Y_Ga in ordered Ga0.75Al0.25P [#215] (atomically ordered alloy) was studied in r²SCAN, where its net atomic charge of Y from Bader analysis, defect charge state 0 equals 1.85 e. A top Y atom (originally bonded to 5 O) carrying 3 Cl and 2 THF (the surface has 3 H on its O atoms) on (111)-oriented bixbyite Y2O3 with a clean surface (1.94 nm² surface cell) was studied in r2SCAN+rVV10 (remark: a state may be metastable), where its Bader charge on Y equals 2.23 e, its Σq_Bader over the ligands equals -2.44 e, its outward relaxation of the Y atom equals 1.01 Å, its shortest bond length between the Y atom and the surface equals 2.17 Å and its residual coordination number of the Y atom to the surface equals 3.